Simulation summary

We ran DFT (r2SCAN) on Gd2Zn(SO4)2(TeO3)2 (P-1) (remark: without LO-TO splitting) and found that its highest zone-center phonon is 1164 cm⁻¹.
We ran HSE06 with spin–orbit coupling on conduction electrons in K₂SnAs₂S₆ (P-3) and found that its Seebeck coefficient at 600 K (doping 1e+18 per cm³) is -496 μV/K, its Seebeck coefficient at 600 K (doping 1e+19 per cm³) is -301 μV/K and its Seebeck coefficient at 600 K (doping 1e+20 per cm³) is -130 μV/K.
When electrons in KAs4O6Cl (P6/mmm) is calculated with HSE06 with spin–orbit coupling, the Seebeck coefficient at 300 K (doping 1e+18 per cm³) is -570 μV/K, the Seebeck coefficient at 300 K (doping 1e+19 per cm³) is -374 μV/K, the Seebeck coefficient at 300 K (doping 1e+20 per cm³) is -189 μV/K and the Seebeck coefficient at 300 K (doping 1e+21 per cm³) is -71 μV/K.
When Te2SO7 (Pmn21) is calculated with DFT (r2SCAN), the powder d is 2.91 pm/V, the largest d with pump and harmonic polarised alike is 4.86 pm/V and the Miller ratio is 0.127 pm/V.
We ran r2SCAN+U on CoMnCrO4 (P4122) (at 600 K) and found that its lattice thermal conductivity within one 100 nm grain (a) is 5.4 W/(m K), its lattice thermal conductivity within one 100 nm grain (b) is 5.4 W/(m K) and its lattice thermal conductivity within one 100 nm grain (c) is 4.6 W/(m K).
We ran HSE06 with spin–orbit coupling on conduction electrons in La₃PtGa₅O₁₄ (P321) (remark: The electrons are so heavy that they may hop rather than move in bands, which the calculation assumes) and found that its Seebeck coefficient at 300 K (doping 1e+18 per cm³) is -710 μV/K, its Seebeck coefficient at 300 K (doping 1e+19 per cm³) is -512 μV/K, its Seebeck coefficient at 300 K (doping 1e+20 per cm³) is -313 μV/K and its Seebeck coefficient at 300 K (doping 1e+21 per cm³) is -117 μV/K.
When Pr3Si2O8Cl (C2/c) (at 300 K) is calculated with DFT (r2SCAN), the frequency below which heat is carried (50%) is 59 cm-1 and the frequency below which heat is carried (90%) is 296 cm-1.
When hole-type charge carriers in SrMgBiF (P4/nmm) is calculated with r2SCAN with spin–orbit coupling (remark: The undoped crystal's own electrons and holes change the coefficient by 10 μV/K or more up to 10¹⁸ per cm³ at 900 K, and the second set's often at heavier doping and lower temperature too. Those values hang on the gap, and on giving electrons and holes the same relaxation time. r2SCAN usually makes a gap too narrow. HSE06 gives these bands a gap of 0.78 eV), the highest power factor over relaxation time (with a coefficient of at least 100 microvolt per K, 300 K) is 5.4 ×10¹⁰ W/(m K² s) and the highest power factor over relaxation time (with a coefficient of at least 100 microvolt per K, 600 K) is 26 ×10¹⁰ W/(m K² s).
We ran hybrid DFT (HSE06) on cubic potassium cadmium trifluoride (Pm-3m) and found that its electronic permittivity is 2.12, its refractive index is 1.45, its birefringence is 0.000, its reflectance below the gap is 0.034 and its electronic polarisability is 5.46 Å³ per formula unit. In the lab, KCdF3 (Pnma) shows a refractive index of 1.46 (at 589 nm).
When Zr₂Pd₂InBi (I-42d) (T/K = 300) is calculated with DFT (r2SCAN), the lattice thermal conductivity is 7.6 W/(m K), the isotopically pure lattice thermal conductivity is 7.7 W/(m K), the lattice thermal conductivity in 100 nm grains is 3.7 W/(m K), the lattice thermal diffusivity is 4.2 mm²/s, the isochoric heat capacity is 1.80 MJ/(m³ K) and the heat capacity weighted anharmonic linewidth percent of frequency is 0.63.
We ran r2SCAN with spin–orbit coupling on Nb₂Be₁₇ (R-3m) (remark: The undoped crystal's own electrons and holes change the coefficient by 10 μV/K or more up to 10²¹ per cm³ at 300 K, up to 10²¹ at 600 K and up to 10²¹ at 900 K, and the second set's often at heavier doping and lower temperature too. Those values hang on the overlap, and on giving electrons and holes the same relaxation time) and found that its undoped Seebeck coefficient (300 K) is 4 μV/K, its undoped Seebeck coefficient (600 K) is 8 μV/K and its undoped Seebeck coefficient (900 K) is 11 μV/K.
When CsKNa2Li12Si4O16 (I4/m) is calculated with DFT (r2SCAN), the energy above hull is 0.0 meV/atom, the cohesive energy is 4.92 eV/atom and the density is 2.89 g/cm³.